Simulation summary

According to r2SCAN+rVV10, monoclinic HfO<sub>2</sub>(11-1) on a TaON(11-1) substrate has a work per unit area to separate the interface into two free surfaces of 2.98 J m⁻², a d<sub>min</sub> (film–substrate) of 2.00 Å and a dipole potential step across the interface of -0.295 eV.
At the r2SCAN+rVV10 level, Pt(110) on a tetragonal MoO<sub>2</sub>(100) substrate, fit 3 shows a work per unit area to separate the interface into two free surfaces of 1.50 J m⁻², a d<sub>min</sub> (film–substrate) of 1.99 Å and a work function difference (Pt minus MoO<sub>2</sub>) of -0.680 eV.
At the r2SCAN+rVV10 level, R-3m Bi(01-15) on I4/mmm Pa(101) shows a work per unit area to separate the interface into two free surfaces of 1.58 J m⁻², a d<sub>min</sub> (film–substrate) of 3.15 Å and a work function difference (Bi minus Pa) of 0.509 eV.
According to r2SCAN+rVV10, Fe(110) on a CdTe(110) substrate, fit 2 (remark: this method failed a lab check: work of separation) has a work per unit area to separate the interface into two free surfaces of 1.56 J m⁻².
According to r2SCAN+rVV10, PbS(110) on a ferroelectric orthorhombic HfO<sub>2</sub>(110) substrate has a work per unit area to separate the interface into two free surfaces of 0.959 J m⁻², a d<sub>min</sub> (film–substrate) of 2.33 Å and a dipole potential step across the interface of 0.355 eV.
According to r2SCAN+rVV10, PtTe<sub>2</sub>(0001) on a SrF<sub>2</sub>(111) substrate (remark: this method failed a lab check: work of separation) has a work per unit area to separate the interface into two free surfaces of 0.307 J m⁻².
At the r2SCAN+rVV10 level, LiCl(100) on a Zr<sub>3</sub>GeO<sub>8</sub>(001) substrate shows a work per unit area to separate the interface into two free surfaces of 1.04 J m⁻², a d<sub>min</sub> (film–substrate) of 1.92 Å and a dipole potential step across the interface of -0.662 eV.
At the r2SCAN+rVV10 level, P63/mmc C(0001) on R-3m Sr3V2O8(0001) (remark: this method failed a lab check: work of separation) shows a work per unit area to separate the interface into two free surfaces of 0.376 J m⁻².